Computed values

| Formula | Symmetry | Case | Method | Remark | Result |
|---|---|---|---|---|---|
| pristine W(110) | - | reaction [CH2O]* + HfCp2Me2 → Me* + [CH2O]Hf(C5H5)2Me* (HfCp2Me2 = bis(cyclopentadienyl)dimethylhafnium) at a full inhibitor layer of trimethoxy(propyl)silane (bound by Si(nPr)(OMe)3 → SiC5H13O2* + CH2O* + ½ H2; 2.0 per nm²), cell footprint 1.48 nm² | rev-vdW-DF2//r2SCAN+rVV10 | not checked against measurements; an unconfirmed saddle | transition-state energy relative to the separated reactants 0.98 eV; activation barrier from the adsorbed state 1.70 eV |
| polar orthorhombic (Pca21) Hf0.5Zr0.5O2 | - | in-plane lattice fixed to the polar phase's (111) plane at -1% biaxial strain, most stable orientation of this phase, one Hf16Zr16O64 special quasirandom structure | HSE06 on r2SCAN+rVV10 geometries | not checked against measurements | calculated bandgap energy 5.73 eV |
| t-HfO2 | - | interstitial nickel atom | DFT-r2SCAN | - | Q_Bader(Ni), q = +3 1.32 e; Q_Bader(Ni), q = +2 1.16 e; Q_Bader(Ni), q = +1 0.72 e; Q_Bader(Ni), q = 0 0.34 e; Q_Bader(Ni), q = -2 -0.37 e |
| one Cu atom on free-standing monolayer h-BN with a single B vacancy, at 6% biaxial tension | - | - | RPBE on r2SCAN+rVV10 geometries | the same calculation in r2SCAN+rVV10 missed its lab check | binding energy at the most stable site, relative to the free atom (positive = bound) 5.79 eV; energy of the transition state for crossing the sheet, with the free atom as zero -5.58 eV; energy change from an adatom on the pristine sheet to the most stable site -5.78 eV; transition-state energy of through-layer migration, adatom on the pristine layer as reference -5.58 eV |
| monoclinic HfO2(010) between TiN(001) electrodes with 3.7 more O per nm² | - | Hf atom (bonded to 1 N at 1.99 Å and 5 O at 2.04 to 2.36 Å; bonded to the added N; 3.0 Å into the monoclinic HfO2(010) from the electrode's outer plane) at interstitial N (1.7 Å into the monoclinic HfO2(010) from the electrode's outer plane) in a stack | PBEsol ΔSCF on r2SCAN geometries | atoms' shifts narrowly missed their lab check; one small model of the interface; includes a wider rearrangement of the stack; the frozen core made Hf's shifts 21% too large in test molecules | Hf 4f core-level shift relative to the same atom in the defect-free structure -0.99 eV; Hf 4f binding-energy shift excluding final-state screening, vs. the same atom with no defect -0.88 eV; final-state relaxation contribution to the Hf 4f BE shift vs. the same atom with no defect -0.11 eV |
| Ru(dmbd)(CO)2* on a-TiO2 (4.1 OH per nm²), formed via Ru(dmbd)(CO)3 → Ru(dmbd)(CO)2* + CO | - | reaction Ru(dmbd)(CO)2* + H2 → RuH(CO)2(dmbd·H)* (and then RuC8H12O2 leaves to the gas), cell footprint 1.46 nm² | rev-vdW-DF2//r2SCAN+rVV10 | not checked against measurements; one patch of a glass that a learned potential made | energy of the adsorbed products relative to the separated reactants -0.40 eV; overall reaction energy, separated reactants to separated products 0.35 eV; desorption energy of the gaseous by-product 0.75 eV |
| clean Ge(001)-2×1 at an in-plane strain of −3.0% | - | reaction SiHCl3(g) → SiHCl2* + Cl* (dissociative adsorption; the two halves go to the two atoms of one dimer) at whichever two nearby dimer atoms give the lowest path (bare Ge and bare Ge), cell cross-section 2.41 nm² parallel to the surface | r2SCAN+rVV10 | this method missed its lab check on barriers | activation energy from the adsorbed state 0.40 eV; transition-state energy relative to the separated reactants 0.00 eV; activation energy of the reverse reaction 1.60 eV; E_a,overall (largest energy increase from any state to a later one) 0.40 eV |
| polar o-ZrO2 co-doped on the cation sublattice with Y (3.12%) and V (3.12%) | - | no applied stress, one SQS realization with cell contents Zr30YVO64 | r2SCAN+rVV10 | - | effective coordination of Y atoms 6.8; d_mean(Y), bond length 2.261 angstrom; effective coordination of Zr atoms 6.6; d_mean(Zr), bond length 2.141 angstrom; effective coordination of V atoms 4.8; d_mean(V), bond length 1.845 angstrom |
| gaseous GaF3(CO) | - | name: carbonyltrifluorogallium | PBE0-D3(BJ)//ωB97X-D3(BJ) | not checked against measurements | vertical ionization energy 13.55 eV; EA_vert 0.39 eV; adiabatic electron affinity 1.93 eV; vertical photodetachment energy of the anion 3.23 eV |
| 4H-SiC | - | iron substitutional on carbon, 4H phase, k site of the C sublattice, charge state 0, Fe relaxed off-center as in a vacancy–interstitial complex, averaged over crystal directions | r2SCAN + T-matrix and Boltzmann transport | this method missed its lab check | lattice thermal conductivity at room temperature for a defect concentration of 1 × 10¹⁷ cm⁻³ 426 W/m-K; phononic thermal conductivity at room temperature with 1 × 10¹⁸ defects per cubic centimeter 402 W/m-K; lattice thermal conductivity at room temperature for a defect concentration of 1 × 10¹⁹ cm⁻³ 302 W/m-K; 300 K lattice thermal conductivity at a defect density of 1E20 cm-3 151 W/m-K |
| reaction NH* → H* + N* on N/Ti-terminated TiN(100) | - | - | harmonic transition-state theory on rev-vdW-DF2 | this method missed its lab check on barriers | lg(k_fwd/s⁻¹) at 200 °C -10.4; lg(k_fwd/s⁻¹) at 300 °C -6.5; lg(k_fwd/s⁻¹) at 400 °C -3.7; common logarithm of the rate constant of the back reaction in s⁻¹ per site, at 300 °C and unit coverages 6.0 |
| alpha-quartz SiO2 | P3221 | gold substitutional on silicon, charge 0, spin 1/2, about C1 symmetry, nucleus: O with 1 Si at 1.61 Å and 1 Au at 1.92 Å, part of the defect, 2.64 Å from the atom with the most spin | DD-PBE0 on HSE06 geometries | - | a_iso(¹⁷O) -2.43 MHz; A_dip(¹⁷O) (A∥ = A_iso + 2A_dip) -1.58 MHz; e²qQ/h for ¹⁷O -8.57 MHz; Voronoi spin population of the atom 0.001 electrons |